Calculated properties

When the recoil ejection of SiF from the surface of H-terminated Si₀.₅Ge₀.₅(100)-(2×1), one H per dimer atom, with F replacing H at 0.8 nm⁻² (outward-normal kick to the whole SiF group, 2 Si-Si and 1 Si-Ge bonds to the surface, Si 1.57 Å below the highest atom, 1.22 nm² cell, 0 K, one trajectory, 8.598 eV recoil) is calculated with r2SCAN molecular dynamics, the m(SiF) within the atomic spheres at t = 97.3 fs is 0.19 μB, the m(SiF) within the atomic spheres at t = 119.8 fs is 0.24 μB and the m(SiF) within the atomic spheres at t = 143.8 fs is 0.27 μB.
When the recoil ejection of SiF from the surface of H-terminated Si(110) (initially one H per surface Si) with 9.6 H atoms per nm² replaced by F (1.25 nm² cell, 0 K, one simulation of a 8.71 eV kick along the outward normal to the whole SiF unit, which is anchored by 3 Si-Si bonds and whose Si sits 1.34 Å below the top atom) is calculated with r2SCAN molecular dynamics, the m(SiF) within the atomic spheres at t = 109.71 fs is 0.17 μB and the m(SiF) within the atomic spheres at t = 142.41 fs is 0.23 μB.